Within AM05, Na2AlH5 (P4/mmm) (+2.4% biaxial strain in the (110) plane) is found to have a directionally averaged hole effective mass (harmonic mean) of 0.939 mₑ, a strain energy per atom of 2.176 meV atom⁻¹ and an avg. in-plane stress (+ = tension) of 1.136 GPa. Zn2BaSi2O7 (Cmcm, No. 63) was studied in DFT (LDA), where its directionally averaged hole effective mass (harmonic mean) equals 2.547 mₑ. Within PBEsol+D3, tetragonal CHN (at 4 GPa) (remark: doubtful) is found to have a directionally averaged hole effective mass (harmonic mean) of 2.101 mₑ. Within DFT (r2SCAN), C2I4O2Pt2 (C2/c) (remark: doubtful) is found to have a directionally averaged hole effective mass (harmonic mean) of 1.897 mₑ. C10H10Br2N2 (P-1, No. 2) was studied in rVV10 (remark: doubtful), where its directionally averaged hole effective mass (harmonic mean) equals 4.107 mₑ. CdAu2GeS4 (Pmn2_1, No. 31) (+0.8% biaxial strain parallel to (100)) was studied in DFT (r2SCAN) (remark: doubtful), where its directionally averaged hole effective mass (harmonic mean) equals 0.747 mₑ. Within rVV10, C7Cl9N (Fdd2, No. 43) (remark: doubtful) is found to have a directionally averaged hole effective mass (harmonic mean) of 2.822 mₑ. Al5Sb3Se3 (Pmm2, No. 25) (+0.8% uniaxial strain parallel to [010]) was studied in DFT (r2SCAN), where its directionally averaged hole effective mass (harmonic mean) equals 0.286 mₑ, its strain energy per atom equals 0.414 meV atom⁻¹ and its uniaxial tensile stress (negative in compression) equals 0.588 GPa. CaNa2SiSe4 (I-42m, No. 121) was studied in DFT (r2SCAN), where its directionally averaged hole effective mass (harmonic mean) equals 0.888 mₑ. Within rev-vdW-DF2, (pentafluorophenyl)silver(I) (Cmcm, No. 63) (applied [001]–[100] shear of +1.12%) is found to have a directionally averaged hole effective mass (harmonic mean) of 0.972 mₑ, a strain energy per atom of 0.026 meV atom⁻¹ and a shear stress component of 0.039 GPa. C6H2B2Cl2Se4 (P-1, No. 2) (-3% biaxial strain parallel to (001)) was studied in rVV10 (remark: doubtful), where its directionally averaged hole effective mass (harmonic mean) equals 2.110 mₑ. Within DFT (LDA), orthophosphoric acid (Cm, No. 8) (at 4 GPa) is found to have a directionally averaged hole effective mass (harmonic mean) of 2.219 mₑ. Cs2SiF2Br2Cl2 (Fmmm, No. 69) was studied in DFT (r2SCAN) (remark: doubtful), where its directionally averaged hole effective mass (harmonic mean) equals 1.520 mₑ. InMg2SbO6 (R3, No. 146) was studied in DFT (r2SCAN) (remark: doubtful), where its directionally averaged hole effective mass (harmonic mean) equals 3.019 mₑ. Within DFT (r2SCAN), ZnAg2SiS2Te2 (Pm, No. 6) (remark: doubtful: the gap is so narrow that the bands may be inverted) is found to have a directionally averaged hole effective mass (harmonic mean) of 0.208 mₑ. Within r2SCAN+D3(BJ), C18H14O2Se2 (P-1, No. 2) (-1.5% biaxial strain parallel to (001)) is found to have a directionally averaged hole effective mass (harmonic mean) of 1.454 mₑ, a strain energy per atom of 0.295 meV atom⁻¹ and an avg. in-plane stress (+ = tension) of -0.306 GPa. Ti2ZrSr3O9 (Cmmm, No. 65) (at 6 GPa) was studied in DFT-PBEsol, where its directionally averaged hole effective mass (harmonic mean) equals 1.287 mₑ. Within DFT-PBEsol, AlBN2 (P3m1) is found to have a directionally averaged hole effective mass (harmonic mean) of 0.836 mₑ. Within DFT (LDA), YBrClI (P-1, No. 2) (+1% strain along [010], no Poisson relaxation) is found to have a directionally averaged hole effective mass (harmonic mean) of 3.487 mₑ. Na6AsPS8 (Pm, No. 6) (-2% uniaxial strain parallel to [001]) was studied in vdW-DF-cx (remark: doubtful), where its directionally averaged hole effective mass (harmonic mean) equals 2.551 mₑ. NbSn2LaO6 (R-3, No. 148) was studied in LAK, where its directionally averaged hole effective mass (harmonic mean) equals 0.697 mₑ. calcium astatide (P-3m1, No. 164) was studied in DFT-PBEsol, where its directionally averaged hole effective mass (harmonic mean) equals 0.604 mₑ. Within rSCAN, TaLaBa2O6 (R-3, No. 148) is found to have a directionally averaged hole effective mass (harmonic mean) of 1.833 mₑ. Al4ZnSb4S (R3m, No. 160) (in the unit cell of ZnAl4As4S) was studied in rSCAN, where its directionally averaged hole effective mass (harmonic mean) equals 0.277 mₑ. Within DFT-PBEsol, Li2RbTlTeSe (Pm, No. 6) (biaxially strained by +3% in the (001) plane, cell otherwise fixed) is found to have a directionally averaged hole effective mass (harmonic mean) of 0.509 mₑ, a strain energy per atom of 6.208 meV atom⁻¹ and an avg. in-plane stress (+ = tension) of 1.155 GPa. silicon dioxide (P2_12_12_1, No. 19) (-1% biaxial strain parallel to (010)) was studied in DFT (r2SCAN), where its directionally averaged hole effective mass (harmonic mean) equals 1.919 mₑ. Within DFT (r2SCAN), TlHF2 (R-3m, No. 166) (remark: doubtful) is found to have a directionally averaged hole effective mass (harmonic mean) of 3.182 mₑ. C18H8N4O2 (C2/m, No. 12) (at 2 GPa) was studied in r2SCAN+D3(BJ), where its directionally averaged hole effective mass (harmonic mean) equals 1.725 mₑ. CB4Cl6O (R3m, No. 160) (at 0.5 GPa) was studied in r2SCAN+D4 (remark: doubtful), where its directionally averaged hole effective mass (harmonic mean) equals 5.912 mₑ. Within r2SCAN+rVV10, W3Se3S2Te (Cm, No. 8) is found to have a directionally averaged hole effective mass (harmonic mean) of 0.851 mₑ and a median photon energy hν for optical transitions of 4.342 eV. Cs2InSb (P21/m) (+1% uniaxial strain along [010], other dimensions held) was studied in DFT-PBEsol (remark: doubtful: the gap is so narrow that the bands may be inverted), where its directionally averaged hole effective mass (harmonic mean) equals 0.924 mₑ. Within r2SCAN+rVV10, CuFeBr2I2 (P1) (+1% biaxial strain in the (001) plane) (remark: doubtful) is found to have a directionally averaged hole effective mass (harmonic mean) of 1.897 mₑ.